| crystal | system | theory | absolute value of the imaginary frequency [1/cm] | length of the additional In-H bond between the two reactants [angstrom] | Mayer bond order of the additional In–H bond between the two reactants | q_Hirshfeld (first reactant fragment) [e] | α minus β electron population on the first reactant's atoms |
|---|---|---|---|---|---|---|---|
| transition state for the gas-phase abstraction reaction InF3 + H → InF2 + HF | doublet pathway | ωB97X-D3(BJ) | 166 | 1.96 | 0.45 | -0.07 | 0.53 |